Computed values

BaSr2Ti3O9 in P-3m1 was studied in DFT (PBE), where its K_0 equals 168 GPa. Al8As7P in P3m1 was studied in SevenNet-l3i5 (machine-learned potential), where its K_0 equals 68 GPa. Within PBE+D3(BJ), TaWS3Te in P3m1 is found to have a K_0 of 61 GPa. HfGeSi4N8 in R3m was studied in DFT-LDA, where its K_0 equals 267 GPa. Within GFN1-xTB (tight binding), Ge13Si in R3m is found to have a K_0 of 70 GPa. BaSrZrRuO6 in Cm was studied in MACE-MPA-0 (machine-learned potential), where its K_0 equals 125 GPa. Al3InN2P2 in R3m was studied in SevenNet-l3i5 (machine-learned potential), where its K_0 equals 89 GPa. Within DFT (PBE), CaAl2Ga2O7 in P-1 is found to have a K_0 of 108 GPa. Within DFT (PBEsol), Al2InGaO6 in R3 is found to have a K_0 of 206 GPa. Within r2SCAN+D3(BJ)-ATM, sodium cuprate(III) in C2/m is found to have a K_0 of 77 GPa. Within PET-OMat-S (machine-learned potential), Co4HfZrSi4 in P4/mmm is found to have a K_0 of 179 GPa. Within DFT (PBE), K2TaAsO6 in Fm-3m is found to have a K_0 of 173 GPa. ZrSi2GeO8 in P2/m was studied in DFT (PBEsol), where its K_0 equals 254 GPa. Within DFT-LDA, Y3Sc5N8 in Cmm2 is found to have a K_0 of 205 GPa. Within SevenNet-l3i5 (machine-learned potential), TiGeSi2N4O2 in P1 is found to have a K_0 of 93 GPa. Na2TaAsO6 in R-3 was studied in MACE-MPA-0 (machine-learned potential), where its K_0 equals 150 GPa. Within PET-MAD-S 1.6+D3(BJ) (machine-learned potential), In2Al2As2SbP in Pm is found to have a K_0 of 61 GPa. Within SevenNet-l3i5 (machine-learned potential), Ru3Rh2Al5 in C2/m is found to have a K_0 of 200 GPa. Cd4Te3Se in P-43m was studied in PET-MAD-S 1.6+D3(BJ) (machine-learned potential), where its K_0 equals 42 GPa. Within MACE-MPA-0 (machine-learned potential), NbMoN2 in P63/mmc is found to have a K_0 of 395 GPa. Within MACE-MPA-0 (machine-learned potential), Fe4NiPd3B8 in Cm is found to have a K_0 of 192 GPa. Cd3Mg2ZnTe6 in P31m was studied in DFT (PBEsol), where its K_0 equals 40 GPa. Hf3Mo2WN6 in P3 was studied in MACE-MPA-0 (machine-learned potential), where its K_0 equals 240 GPa. In4SeS3 in R3m was studied in PBE+D3(BJ), where its K_0 equals 29 GPa.